Simulation summary

wurtzite MgSe, Sb-on-Mg substitution, 1 in 24 / MACE-MPA-0+D3(BJ) (machine-learned potential) / substitution energy: 3.57 eV
Zn3Cd3S2Se4 (Cm), Al-on-Zn substitution (site 2 of 3), 1 in 9 / DFT-PBEsol / substitution energy: 0.61 eV